Simulation summary

According to DFT-r2SCAN, a (331) slab of C15 HfW2 has a work function of 3.80 eV.
At the DFT-r2SCAN level, a (11-20) slab of Nb2Mn3Al (space group P6_3/mmc) shows a work function of 3.94 eV.
According to DFT-r2SCAN, a (211) slab of FeB-type zirconium monosilicide has a work function of 3.70 eV.
According to DFT-r2SCAN, a (10-10) slab of ordered YMg0.5Zn1.5 (space group P-3m1) has a work function of 3.60 eV.
At the DFT-r2SCAN level, the (100) surface of Pt3Si2 (space group Cmcm) shows a work function of 5.03 eV.
At the DFT-r2SCAN level, a (301) slab of Zr4NiCu (space group I422) (NM calculation) shows a work function of 3.57 eV.
According to DFT-r2SCAN, the (131) surface of TiAlGe (space group Cmcm) has a work function of 4.19 eV.
At the DFT-r2SCAN level, the (210) surface of ZrSb (space group P213) shows a work function of 4.27 eV.
According to DFT-r2SCAN, a (11-20) slab of Ti4Rh3 (space group R-3) has a work function of 3.94 eV.
According to DFT-r2SCAN, a (102) slab of Ba5Ag2Bi (space group I4/mcm) has a work function of 2.43 eV.
At the DFT-r2SCAN level, a (110) slab of MgZr3 (space group Pm-3n) shows a work function of 3.51 eV.
At the DFT-r2SCAN level, a (111) slab of NbMoB (space group Cmcm) shows a work function of 4.49 eV.